Calculated properties

1. orthorhombic strontium bismuth tantalate (Cmc21, no. 36), Er(Bi): r²SCAN d_min(Er–O), q = +4 2.19 Å, displacement of Er from the lattice site in charge state +4 1.00 Å
2. ordered PbZr0.5Ti0.5O3 (R3m, no. 160), Er(Ti): DD-RSH-CAM (remark: this charge state isn't settled) d_min(Er–O), q = +1 2.10 Å, displacement of Er from the lattice site in charge state +1 0.14 Å, d_min(Er–O), q = 0 2.15 Å, displacement of Er from the lattice site in charge state 0 0.09 Å, d_min(Er–O), q = -1 2.14 Å, displacement of Er from the lattice site in charge state -1 0.02 Å
3. rhombohedral yttrium oxyfluoride (R-3m, no. 166), Er(Y): DD-RSH-CAM (remark: this charge state isn't settled) d_min(Er–O), q = +3 2.18 Å, displacement of Er from the lattice site in charge state +3 0.25 Å, d_min(Er–F), q = +2 2.15 Å, displacement of Er from the lattice site in charge state +2 0.23 Å